Simulation summary

alpha-cristobalite SiO₂ (101) surface carrying 4.9 × 10¹⁴ single silanols/cm², band of the bend of OH bonded to Al and Si (mixed with the rock of CH3 bonded to Al; the lower in wavenumber of 2 such; one mode per cell) at the reacting site after the step O-SiMe3* + AlMe3 → O-AlMe2* + SiMe4 (earlier: SiMe3(NMe2) binds at O-H and loses NMe2 as HNMe2), supercell cross-section 1.6 nm² by r2SCAN+rVV10 (remark: not checked against measurements; the product may have lower forms; less sure, as it couples to atoms that were held) → surface-normal component of the infrared intensity per cell 6.8 km/mol
clean Si(001)-2×1, band of the umbrella of SnH3 bonded to Ge (one mode per cell) at the reacting site after the step SnH4(g) → SnH3* + H* (at neighbouring atoms of two dimers in one row (bare Ge and bare Ge)), 2.4 nm² cell by r2SCAN+rVV10 (remark: not checked against measurements; the product may have lower forms) → surface-normal component of the infrared intensity per cell 160 km/mol
β-Si3N4(0001) with 6.0 NH2 and 6.0 NH per nm², band of the rock of NH2 bonded to Si (one mode per cell) at the reacting site before the step N-HfCl2(NH2)* + NH3 → N-HfCl(NH2)2* + HCl (earlier: HfCl4 binds at N-H and loses Cl as HCl, then NH3 replaces the grafted group's Cl with NH2, releasing HCl), 1.5 nm² cell by r2SCAN+rVV10 (remark: not checked against measurements; less sure, as it couples to atoms that were held) → surface-normal component of the infrared intensity per cell 0.1 km/mol